- Zn4SeS3 (P-43m), As on Se's site, an ordered alloy, with the pure elements as reservoirs: HSE06 (remark: not checked against measurements) formation energy with Fermi level in mid gap 2.07 eV, most stable charge with Fermi level in mid gap -1 e, formation energy with Fermi level at valence band top (charge +1) 2.15 eV, formation energy with Fermi level at valence band top (charge 0) 2.65 eV, formation energy with Fermi level at valence band top (charge -1) 3.58 eV
- rhombohedral molybdenum disulphide, Co interstitial, μ_i = μ_i(pure element) for every species: r2SCAN+rVV10 with HSE06 band edges (remark: a lower state may be missing; not checked against measurements) formation energy with Fermi level in mid gap 1.03 eV, most stable charge with Fermi level in mid gap 1 e
- gallium antimonide, Sn dopant on a Ga site, μ_i = μ_i(pure element) for every species: rev-vdW-DF2 with HSE06 band edges (remark: an unsure finite-size correction; not checked against measurements) formation energy with Fermi level in mid gap 0.80 eV, most stable charge with Fermi level in mid gap 1 e
- gallium(III) nitride, Si interstitial, μ_i = μ_i(pure element) for every species: r2SCAN with HSE06 band edges (remark: a lower state may be missing; not checked against measurements) formation energy with Fermi level in mid gap 5.48 eV, most stable charge with Fermi level in mid gap 2 e
- indium(III) arsenide, Si dopant on an As site, μ_i = μ_i(pure element) for every species: rev-vdW-DF2 with HSE06 band edges (remark: not checked against measurements) formation energy with Fermi level in mid gap 1.60 eV, most stable charge with Fermi level in mid gap -1 e
- tetragonal BaTiO3 (P4mm), S on O's site, on the 1b site with 2 Ti neighbours at a mean 2.05 Å, with the pure elements as reservoirs: r2SCAN with HSE06 band edges (remark: the perfect host is probably unstable at 0 K; not checked against measurements) formation energy with Fermi level in mid gap 4.30 eV, most stable charge with Fermi level in mid gap 0.00 e
- α-Al2O3 (R-3c), Y on Al's site, with the pure elements as reservoirs: HSE06 (remark: a hybrid suits this metal reservoir poorly; not checked against measurements) formation energy with Fermi level in mid gap 1.01 eV, most stable charge with Fermi level in mid gap 0.00 e, formation energy with Fermi level at valence band top (charge +1) 0.65 eV, formation energy with Fermi level at valence band top (charge 0) 1.01 eV
- polar orthorhombic hafnia (#29), Y dopant on a Hf site, μ_i = μ_i(pure element) for every species: HSE06 (remark: a hybrid suits this metal reservoir poorly; not checked against measurements) formation energy with Fermi level in mid gap 0.53 eV, most stable charge with Fermi level in mid gap -1 e, formation energy with Fermi level at valence band top (charge +1) 2.07 eV, formation energy with Fermi level at valence band top (charge -1) 3.56 eV